| formula | symmetry | case | theory | remark | result |
|---|---|---|---|---|---|
| AuAl$_{2}$ in the amorphous state | - | structure obtained by quenching the liquid | DFT (PBEsol) | a learned potential made the glass | typical spacing between each gold atom and the closest other gold atom 2.92 Å; characteristic distance from Au to its nearest Al neighbour 2.55 Å; typical spacing between each aluminum atom and the closest other aluminum atom 2.74 Å |
| gaseous MgCpH | - | name: (cyclopentadienyl)hydridomagnesium | binary-encounter-Bethe (BEB) theory on Hartree-Fock orbitals with an ωB97M-V threshold | not checked against measurements | total electron-impact ionization cross section at 10 eV 0.380 Å²; total electron-impact ionization cross section at 12 eV 1.50 Å²; total electron-impact ionization cross section at 15 eV 3.09 Å²; total electron-impact ionization cross section at 20 eV 6.05 Å²; total electron-impact ionization cross section at 30 eV 10.2 Å²; total electron-impact ionization cross section at 50 eV 13.2 Å² |
| alpha-quartz silicon dioxide | P3$_{2}$21, no. 154 | complex formed by a magnesium atom occupying a silicon lattice site and an oxygen-site vacancy (MgSi–VO), charge -1, spin 1/2, about C1 symmetry, nucleus: O with 2 Si at 1.61 to 1.62 Å, 1.62 Å from the atom with the most spin | DD-PBE0 on HSE06 geometries | - | isotropic part of the ¹⁷O hyperfine tensor -46.7 MHz; anisotropic ¹⁷O hyperfine coupling constant b (A∥ = a + 2b) -12.5 MHz; eQV_zz/h at the ¹⁷O nucleus -5.28 MHz; atomic spin population (Voronoi partitioning) 0.073 electrons |
| CF$_{2}$CN + F⁻ channel of DEA to gaseous CF$_{3}$CN | - | parent molecule: trifluoroacetonitrile | r2SCAN-D4//ωB97X-D3(BJ) | not checked against measurements | thermochemical threshold at 0 K 1.49 eV |